Task: estimate the PET-OMat-S (machine-learned potential) result for Pt4Ni3Fe2 (space group Fmm2).
Answer: transverse speed of sound in a polycrystal 2.358 km/s and elastic Debye temperature 329.8 K

Q: What does SevenNet-l3i5 (machine-learned potential) give for MnRu2RhGa2 (space group C2/m) (remark: not the ground state)?
A: The transverse speed of sound in a polycrystal is 2.264 km/s and the elastic Debye temperature is 317.5 K.

Q: What does GGA-PBEsol give for Sn3Ba2O8 (space group C2/m)?
A: The transverse speed of sound in a polycrystal is 2.439 km/s and the elastic Debye temperature is 323.2 K.

Q: What does Stillinger-Weber (force field) give for HgCdZnS3 (space group Cc)?
A: The transverse speed of sound in a polycrystal is 2.222 km/s and the elastic Debye temperature is 259.9 K.